{"formula": "V_O defect in amorphous InGaZnO₄ generated with a cooling rate of 3 K/ps", "case": "N = 168 atoms, sample 6", "xc": "HSE06 + transition-state theory with r2SCAN prefactors", "remark": "a learned potential made the glass; not checked against measurements", "trap-limited defect diffusivity at 100 °C as log10(D in cm²/s), EF at the CBM, trapping in charge state 0": -20.8, "trap-limited defect diffusivity at 200 °C as log10(D in cm²/s), EF at the CBM, trapping in charge state 0": -16.7, "trap-limited defect diffusivity at 300 °C as log10(D in cm²/s), EF at the CBM, trapping in charge state 0": -14.0, "trap-limited defect diffusivity at 400 °C as log10(D in cm²/s), EF at the CBM, trapping in charge state 0": -12.2}